First-principles data

| crystal | symmetry | system | theory | remark | result |
|---|---|---|---|---|---|
| Hf0.5Zr0.5O2 in the antipolar Pbca phase with W substituting on 6.25% of cation sites and cation vacancies on 3.12% of cation sites compensating the charge | - | unstressed, disorder represented by a single Zr15Hf14W2O64 quasirandom cell | r2SCAN+rVV10 | - | mean atomic charge of W from Bader analysis 3.14 e; mean atomic charge of Hf from Bader analysis 2.73 e; mean atomic charge of Zr from Bader analysis 2.69 e; mean atomic charge of O from Bader analysis -1.32 e |
| wurtzite AlN co-doped with Mg (8.33% of cation sites) and Ti (8.33% of cation sites) | - | stress-free, one Al40Mg4Ti4N48 SQS, homogeneous ferroelectric reversal along the path through the layered-hexagonal nonpolar reference | LDA | not checked against measurements | polarization reversal barrier 112.3 meV per formula unit; energy of the polarization-reversed state with respect to the starting state, for a fixed dopant arrangement 5.5 meV per formula unit; Ps along c (ΔP/2) 129.6 μC cm⁻² |
| near-interface oxygen vacancy in a-Al2O3/a-In3GaZn2O8 | - | d = 2.1 Å from interface 2 into a-Al2O3, local coordination 2 × Al | HSE06 | one site in one model | total spin magnetisation in charge state 0 0.00 μB; d(Al–Al), shortest across the vacancy in the 0 charge state 2.77 Å |
| fcc Ir(100) with one adsorbed Ir atom per cell | - | surface area per cell: 118 Å² | r2SCAN | not checked against measurements | fraction of reflected electrons with conserved in-plane wavevector 0.71; electron band-switching probability on reflection 0.27 |
| Σ75 52.2° asymmetric (3 -4 0)/(2 -11 10) GB in fcc Cu with segregated S | - | lowest-lying configuration found, 2.09 solute atoms nm⁻² | RPBE | not checked against measurements; the solute changed the boundary's structure | average segregation energy per solute atom, referenced to the solute's most stable site in bulk Cu (negative = bound) -0.96 eV |
| Si(100)-(2×1) with the dangling bond of each dimer atom saturated by H | - | band of the antisymmetric Si-O stretch of O bonded to C and Si (mixed with the skeletal bend at Si bonded to C, two O and Si; one mode per cell) at the reacting site after the step Si-H* + Si(nPr)(OMe)3 → Si-Si(nPr)(OMe)2* + MeOH, cell area 1.2 nm² | r2SCAN+rVV10 | not checked against measurements; this method's intensities are noisy on Si and Ge, and weak ones by twofold or more; the product may have lower forms | infrared intensity per cell for polarization perpendicular to the surface 8.9 km/mol |
| gaseous GeH2(NH3) | - | name: amminedihydridogermanium | binary-encounter-Bethe (BEB) theory on Hartree-Fock orbitals with an ωB97M-V threshold | not checked against measurements | σ_ion (total, electron impact, 8 eV) 0.0326 Å²; σ_ion (total, electron impact, 10 eV) 0.823 Å²; σ_ion (total, electron impact, 12 eV) 1.72 Å²; σ_ion (total, electron impact, 15 eV) 3.05 Å²; σ_ion (total, electron impact, 20 eV) 4.77 Å²; σ_ion (total, electron impact, 30 eV) 7.02 Å² |
| cubic Laves phase Ni2Hf | - | r2SCAN-optimized geometry | LAK | - | mean Fermi velocity vF 3.00 ×10⁵ m/s |
| 4H-silicon carbide | No. 186 | In substituting for C, hexagonal C position in the 4H lattice, charge q = +2, 3 unpaired e⁻, free-carrier scattering omitted, directional avg. | r2SCAN + T-matrix and Boltzmann transport | this method missed its lab check on dopants that give free carriers; the defect's scattering is probably a little low; leaves out scattering by the defect's spin or reorientation | critical defect density nc for a 10% loss of lattice thermal conductivity (LTC) at 300 K 2.7e+18 cm^-3; critical defect density nc for a 50% loss of lattice thermal conductivity (LTC) at 300 K 4e+19 cm^-3 |
| the aqueous conversion of [Cu(C2H2N3)(H2O)] (linear, singlet, ligand bound by 1 ring N) to [Cu(C2H3N3)(OH)] (linear, singlet, ligand bound by 1 ring N, protonated at ring N) | - | balanced by liquid water; ligand, in any protonation state: 1,2,3-triazole | LC-ωPBE-D3(BJ)/SMD//B3LYP-D4 with no outer waters | not checked against measurements | standard Gibbs energy change at 25 °C 0.8 kJ/mol |
| bare NiSi(010), in the setting Pnma, whose b is the shortest axis | - | F atom (in C4F5; bonded to C; F-C 1.42 Å; one of 4 alike) of reacted hexafluorobutadiene (split into C4F5 (on Ni and Si) and F (on Si)), coverage 0.89 per nm² | r2SCAN ΔSCF on r2SCAN+rVV10 geometries | not checked against measurements; the thin slab distorts; the surface is metastable, as it has a lower form; other products may be lower | F 1s core-electron binding energy (CEBE) shift vs. isolated C4F6 (F attached to C, 1.31 Å from the adjacent heavy atom), with the work function of the surface without adsorbate added -4.31 eV; initial-state part of the F 1s shift (relative to F bonded to C in gaseous C4F6, 1.31 Å from its heavy neighbour, after adding the adsorbate-free surface's work function) -1.38 eV; final-state (screening) part of the F 1s shift (relative to F bonded to C in gaseous C4F6, 1.31 Å from its heavy neighbour, after adding the adsorbate-free surface's work function) -2.93 eV |
| Rh | Fm-3m | P on Rh's site at the intrinsic stacking fault on (111) | r2SCAN | - | Bader charge of P at the site nearest the fault plane -0.07 e; dNN(P), site closest to fault plane 2.474 Å; Bader charge of P far from the fault -0.10 e; distance between P and its closest neighboring atom, far from the fault 2.662 Å; relaxation volume far from the fault -1.7 Å3 |
| near-interface O vacancy in Al2O3/4H-SiC(0001) | - | 1.8 Å inside the a-Al2O3 layer, measured from interface 2 with the C-face (000-1) of 4H-SiC, site bonded to 3 Al atoms | TASK | one site in one model; the glass itself may hold the carrier; the same calculation in HSE06 missed its lab check | +1/0 CTL referenced to the 4H-SiC VBM 0.61 eV; 0/-1 CTL referenced to the 4H-SiC VBM 2.35 eV |
| bare W(110) | - | H2 adsorbed on a full inhibitor layer of benzaldehyde (bound by benzaldehyde → C7H5O* + ½ H2; 2.0 per nm²), 1.48 nm² cell, gas at 10 Pa | transition-state theory on rev-vdW-DF2//r2SCAN+rVV10 | r2SCAN+rVV10 missed its lab check on layers' densities and losses | lg θeq for molecular adsorption at 250 °C, with no reactions considered -8.2 |
| otherwise clean Si(001)-2×1, with one P atom just under the site | - | reaction SiH3* → SiH2* + H* (decomposition of an adsorbed fragment; the group's H moves to a surface Si atom that is three or more bonds from its site, and its Si atom bonds to a surface Si atom that is two bonds from its site) at the two atoms of one dimer (Si-SiH3 and Si-H), 2.36 nm² cell | r2SCAN+rVV10 | a bare dimer is flat rather than buckled in some state; its electronic state is in doubt | ZPE contribution to the activation energy -0.10 eV |
| SiCl3F adsorbed on Mo/Si-terminated tetragonal MoSi2(110) | - | - | detailed balance with unit sticking on RPBE//rev-vdW-DF2 | the same calculation in rev-vdW-DF2 missed its lab check on binding energies | log10 of the thermal desorption rate constant k_des in s⁻¹ at 200 °C 13.0; log10 of the thermal desorption rate constant k_des in s⁻¹ at 300 °C 13.5; log10 of the thermal desorption rate constant k_des in s⁻¹ at 400 °C 13.9 |